Compound, System, Functional, Remark, Result
"chlorinated rutile TiO2(110), with 2.6 terminal Cl and 2.6 bridging Cl per nm²", "O atom (bonded to C, and to Ti of the surface) of intact adsorbed HCOOH, areal coverage of 0.87 per square nanometer", HSE06 ΔSCF on r2SCAN+rVV10 geometries, "its lab check passed, but had no case like this", "O 1s core ionization energy (relative to the vacuum level of the surface with no adsorbate, calibrated using one experimental peak) 538.82 eV; ΔEB(O 1s) relative to the substrate line 2.15 eV"
transition state in the aqueous oxidation of the Si-H bond of Si-H on the dimer of a nine-atom cage cut from Si(100) and capped with H (a cluster model of silicon) by H2O2 with HCl, "3 further explicit waters, etchant at 1 mol/L, its parts already together, one-step oxidation; at this point: Si-O forms, H-O forms, Si-H breaks, O-O breaks and H transfer", B3LYP-D4/C-PCM, -, "Si–H(leaving group) distance 1.570 angstrom; imaginary frequency magnitude 795 cm^-1; r(Si–O, forming) 2.928 angstrom; angle between the incoming and leaving groups at the reaction center 13 degrees"
bimolecular gas-phase abstraction step O + Pt(CH3)2(CO)2 → Pt(CH2)(CH3)(CO)2 + OH, -, ωB97M-V//ωB97X-D3(BJ), this method missed its lab check on transition metals' reaction enthalpies, ΔrH(298 K) -21.0 kJ/mol; reaction Gibbs energy ΔrG at 100 °C and 1 bar -29.4 kJ/mol; reaction Gibbs energy ΔrG at 200 °C and 1 bar -32.2 kJ/mol; reaction Gibbs energy ΔrG at 300 °C and 1 bar -35.1 kJ/mol; reaction Gibbs energy ΔrG at 400 °C and 1 bar -38.2 kJ/mol
gaseous BCpCl2, name: dichloro(cyclopentadienyl)borane, binary-encounter-Bethe (BEB) theory on G0W0 levels//ωB97X-D3(BJ), not checked against measurements, total cross section for ionization by electron impact at 70 eV 20.4 Å²; total cross section for ionization by electron impact at 100 eV 19.6 Å²; total cross section for ionization by electron impact at 200 eV 15.3 Å²; total cross section for ionization by electron impact at 500 eV 8.83 Å²; total cross section for ionization by electron impact at 1000 eV 5.32 Å²
4H-SiC, "(Al_{Si}–B_{Si}) defect complex, lowest-energy structure taken separately for each charge", DD-r2SCAN, the pair may not be bound; not checked against measurements, "relaxation volume for q = -2, EF at the VBM -2.0 Å³; relaxation volume of the defect with charge -2, electron chemical potential at the CBM -3.0 Å³; dΔE_f/dε for (001) in-plane biaxial strain (positive in tension), q = -2, εF = 0 at the VBM 119 meV/%; strain derivative of the defect formation energy for uniaxial stress along [100] (tensile strain positive), charge state -2, EF at the VBM, minimum over defect orientations 43 meV/%; max ∂E_form/∂ε for [100] uniaxial stress, tension positive, maximum taken over orientations, charge state q = -2, εF = VBM 53 meV/%"
bixbyite In2O3, "(Mg_{In}–Vac_{O}) defect complex, In site with 6 O ligands, mean bond length 2.19 Å, net spin moment 1 μB when the charge is +2 and 0 μB when it is +1, metastable geometry at charge +1", DD-r2SCAN, the host itself traps this carrier about as well, charge-state transition level (1+/2+) referenced to the VBM 0.71 eV; charge-state transition level (1+/2+) under the CBM 2.81 eV
"Al0.75Sc0.25N:Si with compensating cation vacancies, layered hexagonal with the layers fixed flat, cation-site fractions 6.25% Si and 2.08% vacant", "epitaxially strained to the (0001) plane of the wurtzite phase at +3% biaxial strain, single Al32Sc12Si3N48 SQS", r2SCAN, not checked against measurements, ΔE vs. wurtzite film 130.4 meV per formula unit
amorphous Al2O3 with 7.2 F per nm², "intact adsorbed Cl2, coverage 0.90 per nm²", r2SCAN on r2SCAN+rVV10 geometries, "one small patch, and a learned potential made the glass; the surface is metastable, as it has a lower form", ΔVL on adsorption with respect to the adsorbate-free substrate -0.28 eV